hexagonal Na3Bi (P63/mmc, no. 194) by r2SCAN meta-GGA -> lattice constant a 5.417 Å, lattice constant c 9.621 Å, density 3.776 g/cm³, mean distance to the nearest neighbour 3.166 Å, shortest distance between two atoms 3.127 Å; vs lab value: a = 5.459, c = 9.674 Å (Na3As type), density = 3.7 g/cm³ (X-ray density)